{"compound": "C28H32Cl2MnN8O2", "space_group": "P-1, No. 2", "method": "r2SCAN+rVV10", "Mn-site Vzz [×10²¹ V/m²]": 3.85, "EFG asymmetry parameter η at the Mn site": 0.12, "magnitude of e²qQ/h at the Mn site [MHz]": 30.7, "position of the highest-frequency peak in the manganese NQR spectrum [MHz]": 9.18, "O-site Vzz [×10²¹ V/m²]": -13.6, "EFG asymmetry parameter η at the O site": 0.68}
{"compound": "Ge1 Ni1 Ru1 Zn1", "space_group": "Pmmm, No. 47", "method": "DFT-r2SCAN", "Ni-site Vzz [×10²¹ V/m²]": -3.16, "EFG asymmetry parameter η at the Ni site": 0.39, "magnitude of e²qQ/h at the Ni site [MHz]": 12.4, "position of the highest-frequency peak in the nickel NQR spectrum [MHz]": 6.35, "Ru-site Vzz [×10²¹ V/m²]": -5.23, "EFG asymmetry parameter η at the Ru site": 0.50}
{"compound": "C12H16N2O4Se", "space_group": "C2, No. 5", "method": "r2SCAN+rVV10", "Se-site Vzz [×10²¹ V/m²]": -0.52, "EFG asymmetry parameter η at the Se site": 0.86}
{"compound": "La4Ir2Cu", "space_group": "C2/m", "method": "DFT-r2SCAN", "Cu-site Vzz [×10²¹ V/m²]": -8.48, "EFG asymmetry parameter η at the Cu site": 0.34, "magnitude of e²qQ/h at the Cu site [MHz]": 45.1, "position of the highest-frequency peak in the copper NQR spectrum [MHz]": 23.0}
{"compound": "C4 La1 Y1", "space_group": "C2/m, No. 12", "method": "DFT-r2SCAN", "La-site Vzz [×10²¹ V/m²]": -16.9, "EFG asymmetry parameter η at the La site": 0.37, "magnitude of e²qQ/h at the La site [MHz]": 84.1, "position of the highest-frequency peak in the lanthanum NQR spectrum [MHz]": 17.8, "Y-site Vzz [×10²¹ V/m²]": -13.1, "EFG asymmetry parameter η at the Y site": 0.12}
{"compound": "Ga2 In2 Mg5", "space_group": "Cmce, No. 64", "method": "DFT-r2SCAN", "In-site Vzz [×10²¹ V/m²]": -9.12, "EFG asymmetry parameter η at the In site": 0.60, "magnitude of e²qQ/h at the In site [MHz]": 170, "position of the highest-frequency peak in the indium NQR spectrum [MHz]": 27.5, "Ga-site Vzz [×10²¹ V/m²]": 1.36, "EFG asymmetry parameter η at the Ga site": 0.28}
{"compound": "F6 Ni1 Ra2", "space_group": "I4/mmm, No. 139", "method": "r2SCAN+U", "Ra-site Vzz [×10²¹ V/m²]": -0.051, "EFG asymmetry parameter η at the Ra site": 0.01, "Ni-site Vzz [×10²¹ V/m²]": -7.06, "EFG asymmetry parameter η at the Ni site": 0.00, "magnitude of e²qQ/h at the Ni site [MHz]": 27.7, "position of the highest-frequency peak in the nickel NQR spectrum [MHz]": 13.8}
{"compound": "Al1 Nb4 Ru5", "space_group": "P4/mmm, No. 123", "method": "DFT-r2SCAN", "Al-site Vzz [×10²¹ V/m²]": -1.01, "EFG asymmetry parameter η at the Al site": 0.00, "magnitude of e²qQ/h at the Al site [MHz]": 3.59, "position of the highest-frequency peak in the aluminum NQR spectrum [MHz]": 1.08}
{"compound": "Mo1 Nb6 Ru5", "space_group": "Immm, No. 71", "method": "DFT-r2SCAN", "Mo-site Vzz [×10²¹ V/m²]": 0.68, "EFG asymmetry parameter η at the Mo site": 0.43, "magnitude of e²qQ/h at the Mo site [MHz]": 0.364, "position of the highest-frequency peak in the molybdenum NQR spectrum [MHz]": 0.106}
{"compound": "Cl7 Rb1 Sn2 Tl2", "space_group": "Imm2, No. 44", "method": "r2SCAN+rVV10", "Rb-site Vzz [×10²¹ V/m²]": -2.34, "EFG asymmetry parameter η at the Rb site": 0.01, "magnitude of e²qQ/h at the Rb site [MHz]": 7.57, "position of the highest-frequency peak in the rubidium NQR spectrum [MHz]": 3.78, "Tl-site Vzz [×10²¹ V/m²]": -7.41, "EFG asymmetry parameter η at the Tl site": 0.87}
{"compound": "Cu1 Ge2 P3", "space_group": "Cc, No. 9", "method": "DFT-r2SCAN", "Cu-site Vzz [×10²¹ V/m²]": -1.80, "EFG asymmetry parameter η at the Cu site": 0.94, "magnitude of e²qQ/h at the Cu site [MHz]": 9.55, "position of the highest-frequency peak in the copper NQR spectrum [MHz]": 5.43}
{"compound": "Cl5 Cs2 Mo1 S1", "space_group": "I4mm, No. 107", "method": "r2SCAN+U+rVV10", "Cs-site Vzz [×10²¹ V/m²]": 3.82, "EFG asymmetry parameter η at the Cs site": 0.24, "magnitude of e²qQ/h at the Cs site [MHz]": 0.317, "position of the highest-frequency peak in the cesium NQR spectrum [MHz]": 0.067, "Mo-site Vzz [×10²¹ V/m²]": -1.23, "EFG asymmetry parameter η at the Mo site": 0.03}
{"compound": "Al8 Au4 Si1 Sr1", "space_group": "P4mm, No. 99", "method": "DFT-r2SCAN", "Sr-site Vzz [×10²¹ V/m²]": 5.28, "EFG asymmetry parameter η at the Sr site": 0.00, "magnitude of e²qQ/h at the Sr site [MHz]": 39.0, "position of the highest-frequency peak in the strontium NQR spectrum [MHz]": 6.49, "Si-site Vzz [×10²¹ V/m²]": -0.88, "EFG asymmetry parameter η at the Si site": 0.00}
{"compound": "Cs3 F8 Na1 Zn2", "space_group": "P-3m1, No. 164", "method": "DFT-r2SCAN", "Na-site Vzz [×10²¹ V/m²]": -0.46, "EFG asymmetry parameter η at the Na site": 0.00, "magnitude of e²qQ/h at the Na site [MHz]": 1.16, "position of the highest-frequency peak in the sodium NQR spectrum [MHz]": 0.580, "Zn-site Vzz [×10²¹ V/m²]": -3.54, "EFG asymmetry parameter η at the Zn site": 0.00}
{"compound": "In4 Mg2 Sr1 Zn1", "space_group": "R-3m, No. 166", "method": "DFT-r2SCAN", "Sr-site Vzz [×10²¹ V/m²]": -1.15, "EFG asymmetry parameter η at the Sr site": 0.00, "magnitude of e²qQ/h at the Sr site [MHz]": 8.44, "position of the highest-frequency peak in the strontium NQR spectrum [MHz]": 1.41, "Mg-site Vzz [×10²¹ V/m²]": 0.70, "EFG asymmetry parameter η at the Mg site": 0.00}
{"compound": "Al5 Cu1 Y3", "space_group": "P-62m, No. 189", "method": "DFT-r2SCAN", "Y-site Vzz [×10²¹ V/m²]": -5.30, "EFG asymmetry parameter η at the Y site": 0.17, "Cu-site Vzz [×10²¹ V/m²]": 0.10, "EFG asymmetry parameter η at the Cu site": 0.00, "magnitude of e²qQ/h at the Cu site [MHz]": 0.524, "position of the highest-frequency peak in the copper NQR spectrum [MHz]": 0.262}
{"compound": "Ag3 Ba2 Bi1 Sb4", "space_group": "P-4m2, No. 115", "method": "r2SCAN+rVV10", "Ba-site Vzz [×10²¹ V/m²]": -0.39, "EFG asymmetry parameter η at the Ba site": 0.46, "magnitude of e²qQ/h at the Ba site [MHz]": 2.25, "position of the highest-frequency peak in the barium NQR spectrum [MHz]": 1.16, "Bi-site Vzz [×10²¹ V/m²]": -50.8, "EFG asymmetry parameter η at the Bi site": 0.00}
{"compound": "Nb2Rh3Zn", "space_group": "P4/mmm", "method": "DFT-r2SCAN", "Nb-site Vzz [×10²¹ V/m²]": -0.15, "EFG asymmetry parameter η at the Nb site": 0.00, "magnitude of e²qQ/h at the Nb site [MHz]": 1.17, "position of the highest-frequency peak in the niobium NQR spectrum [MHz]": 0.195, "Zn-site Vzz [×10²¹ V/m²]": -0.40, "EFG asymmetry parameter η at the Zn site": 0.00}
{"compound": "C3 Cr4 Ge3 Y2", "space_group": "C2/c, No. 15", "method": "DFT-r2SCAN", "Y-site Vzz [×10²¹ V/m²]": -1.89, "EFG asymmetry parameter η at the Y site": 0.09}
{"compound": "Ir1 P2 Rh1 Sr1", "space_group": "P3221, No. 154", "method": "DFT-r2SCAN", "Sr-site Vzz [×10²¹ V/m²]": 3.12, "EFG asymmetry parameter η at the Sr site": 0.86, "magnitude of e²qQ/h at the Sr site [MHz]": 23.0, "position of the highest-frequency peak in the strontium NQR spectrum [MHz]": 3.60, "Rh-site Vzz [×10²¹ V/m²]": 8.17, "EFG asymmetry parameter η at the Rh site": 0.32}
{"compound": "C14H17NO2", "space_group": "P21", "method": "r2SCAN+rVV10", "N-site Vzz [×10²¹ V/m²]": -7.87, "EFG asymmetry parameter η at the N site": 0.05, "magnitude of e²qQ/h at the N site [MHz]": 3.89, "position of the highest-frequency peak in the nitrogen NQR spectrum [MHz]": 2.97}
{"compound": "Ag1 Ba2 Pt1", "space_group": "P21/m, No. 11", "method": "DFT-r2SCAN", "Ag-site Vzz [×10²¹ V/m²]": 8.55, "EFG asymmetry parameter η at the Ag site": 0.51}
{"compound": "Hf1 Ru1 Ti1", "space_group": "Imma, No. 74", "method": "DFT-r2SCAN", "Hf-site Vzz [×10²¹ V/m²]": 8.45, "EFG asymmetry parameter η at the Hf site": 0.01, "magnitude of e²qQ/h at the Hf site [MHz]": 688, "position of the highest-frequency peak in the hafnium NQR spectrum [MHz]": 147, "Ti-site Vzz [×10²¹ V/m²]": 2.89, "EFG asymmetry parameter η at the Ti site": 0.12}
{"compound": "Co1 Ni1 Zr2", "space_group": "P-1, No. 2", "method": "DFT-r2SCAN", "Co-site Vzz [×10²¹ V/m²]": 3.92, "EFG asymmetry parameter η at the Co site": 0.07, "magnitude of e²qQ/h at the Co site [MHz]": 39.8, "position of the highest-frequency peak in the cobalt NQR spectrum [MHz]": 8.52, "Ni-site Vzz [×10²¹ V/m²]": 3.28, "EFG asymmetry parameter η at the Ni site": 0.62}